SevenNet-l3i5 (machine-learned potential) gives BiGdO4 in P2_1/c, no. 14 a B0 of 106 GPa.
SOGGA predicts that Ni3RuY4 in P4/mmm, no. 123 has an electronic density of states near the Fermi level (within about 0.2 eV) of 0.548 states/eV per atom.
r2SCAN gives a Cu2Pd3V(101) slab in P4/mmm, no. 123 (film thickness 13.2 Å) a mean NN distance of 2.565 Å, a slab thickness between the outermost nuclei of 12.35 Å and a minimum interatomic distance of 2.441 Å.
LDA gives NiPt2Ir3 in P-1, no. 2 an electronic density of states near the Fermi level (within about 0.4 eV) of 1.349 states/eV per atom.
PET-OMAD-S (machine-learned potential) predicts that a Ti_Sc center in ScTe2 in C2/m, no. 12 (1 of 10 replaced) has a substitution energy E_sub of 1.10 eV.
PBEsol predicts that a neutral Co-on-B antisite in Fe7CoB4 in Amm2 (36-atom cell, from the pure elements) has a ΔEf of 2.76 eV.
r2SCAN gives an Au_Cu center in Cu2AgCo9 in C2/m, no. 12 (1 of 8 replaced) an electronic density of states near the Fermi level (within about 0.4 eV) of 0.807 states/eV per atom, a spin polarization near the Fermi level of -67.40 %, a net magnetic moment of the simulation cell (spin only) of 68.75 μ_B and a maximum spin magnetic moment on a single atom of 2.028 μ_B.
r2SCAN predicts that a SnNb4C2P(11-20) slab in P-6m2, no. 187 (film thickness 8.1 Å) has a work function φ of 4.01 eV.
r2SCAN predicts that an Al2Ga3PSb4(11-20) slab in R3m, no. 160 (film thickness 4.2 Å) has a CBM depth below vacuum of 3.73 eV.
r2SCAN predicts that a Hf3PTe3(010) slab in P2_1/m, no. 11 (film thickness 9.6 Å) has an electronic density of states near the Fermi level (within about 0.2 eV) of 0.409 states/eV per atom.
WC gives Rh3Cr in Pm-3m, no. 221 an electronic density of states near the Fermi level (within about 0.4 eV) of 1.062 states/eV per atom, a spin polarization near the Fermi level of 32.60 % and a maximum spin magnetic moment on a single atom of 1.768 μ_B.
r2SCAN gives Pt12Si3Ge in P-42m, no. 111 (remark: doubtful: the cell and its end members may not have kept one structure) a formation energy referenced to the I4/mcm phases of Pt3Ge and Pt3Si of 2.184 meV atom⁻¹.